Computed values

ordered Hf0.5Zr0.5O2 (Pc), Mg–N defect pair (MgHf–NO), polar orthorhombic phase, Hf and Zr in alternate (001) planes, charge +2, spin 1/2, on the O site with 2 Hf and 1 Zr at a mean 2.11 Å, about C1 symmetry, nucleus: Zr with 7 O at 2.09 to 2.29 Å, 3.02 Å from the atom with the most spin; DD-PBE0 on HSE06 geometries (remark: the isotropic part is numerically unsure by about 3 MHz; the isotropic part lacks core polarization); isotropic ⁹¹Zr HFCC: -21.6 MHz
amorphous mixed oxide of indium, gallium and zinc in the atomic proportions 1:1:4, In atom (neighbours O at 2.10, 2.11, 2.12, 2.18 and 2.19 Å; nearest metal Zn at 3.03 Å; 5.19 Å from the defect) at an O vacancy with one H 2.5 Å away (charge 0; as H on metal; the missing O was bonded to 1 In, 1 Ga and 2 Zn; the metals nearest to the vacant site are Ga at 1.8 Å, Zn at 2.1 Å, In at 2.4 Å, Zn at 2.5 Å and Ga at 3.3 Å); HSE06 on r²SCAN geometries (remark: a learned potential made the glass; this form is never the stable one in HSE06); l = 0 component of the spin population in the atom's PAW augmentation sphere: 0.001 electrons; p-projected spin density integrated over the atomic PAW sphere: 0.001 electrons; d spin density integrated over the atom's PAW sphere: 0.000 electrons
gas-phase insertion pathway from SiH2I2 + SiHCl to SiH2ISiHClI; ωB97X-D3(BJ); Hirshfeld charge on the less positive Si at the reaction site in the product: 0.19 e; Hirshfeld charge on the more positive Si at the reaction site in the product: 0.20 e
[Mn(CH2N5)(OH)(H2O)4] in aqueous solution, octahedral, sextet, ligand bound by 1 ring N; ligand, in any protonation state: 5-aminotetrazolate; ωB97M-V/SMD//B3LYP-D4 with 12 explicit outer waters; summed IAO partial charge of the outer waters: -0.18 e
H2O on the Rh(211) surface at a hexafluoroacetylacetonate precoverage of 1.7 nm⁻², 1.78 nm² cell, hfac: hexafluoroacetylacetonate; optB88-vdW//rev-vdW-DF2 (remark: the same calculation in rev-vdW-DF2 missed its lab check on clean surfaces; the layer rearranges into a lower form than its reference; the search may have missed a lower arrangement of the layer); adsorption energy (negative values indicate binding): -1.09 eV
molybdenum disilicide (I4/mmm), Mn atom occupying a Si lattice site (MnSi); DFT (r2SCAN) (remark: not checked against measurements; may not be converged with the cell's size); Mn impurity formation energy, referenced to bulk Mn and bulk Si: 1.31 eV
alpha-alumina (R-3c), Ge–vacancy defect pair (GeAl–VO), spin state with total moment 0 μB for defect charge -1 and 1 μB for defect charge -2; HISS (remark: the carrier changes its orbital on the way; one vibration describes it poorly; such barriers missed their lab check, and real ones can be far lower); classical activation energy for electron capture at charge -1, from the CC diagram: 0.00 eV; nonradiative electron capture barrier in the Marcus approximation, charge state -1 before capture: 0.02 eV
amorphous mixed oxide of indium, gallium and zinc in the atomic proportions 3:2:1, O atom (bonded to 2 In and 1 Ga; to 3 In and 1 Ga without the defect; 3.45 Å from the defect) at interstitial H (charge -1; as H on metal; nearest metals In at 1.8 Å, Zn at 2.1 Å, Ga at 2.7 Å, Zn at 3.1 Å and Ga at 3.5 Å); DFT (r2SCAN) (remark: such values missed their lab check; a learned potential made the glass; usually not the lowest form at this charge; the sign means little, as η is near 1); ¹⁷O QCC (C_Q): 3.28 MHz; quadrupole asymmetry parameter η: 0.92